Computed values

[r²SCAN] amorphous In-Ga-Zn oxide (In:Ga:Zn = 2:1:1), O atom (bonded to 2 In and 1 Ga at 1.82 to 2.08 Å), defect-free, quenched sample 4 (remark: such values missed their lab check; a learned potential made the glass): ¹⁷O C_Q = 3.66 MHz, asymmetry η_Q of the quadrupole coupling tensor = 0.87
[LAK on r²SCAN geometries] amorphous phase of In-Ga-Zn-O with 3:1:1 cation stoichiometry, O atom (bonded to 2 In and 2 Zn at 1.90 to 2.38 Å), defect-free, melt-quenched sample 1 (remark: such values missed their lab check; a learned potential made the glass): ¹⁷O C_Q = 2.22 MHz
[HSE06 on r²SCAN geometries] amorphous InGaZnO4, O atom (bonded to 1 In, 1 Ga and 2 Zn at 1.88 to 2.44 Å), defect-free, quenched sample 7 (remark: such values missed their lab check; a learned potential made the glass; the sign means little, as η is near 1): ¹⁷O C_Q = -2.22 MHz
[HSE06 on r²SCAN geometries] a-Ga2O3, O atom (bonded to 3 Ga at 1.82 to 1.98 Å) (the lower in coupling of 2 such), defect-free, melt-quenched sample 4 (remark: such values missed their lab check; a learned potential made the glass): ¹⁷O C_Q = -5.97 MHz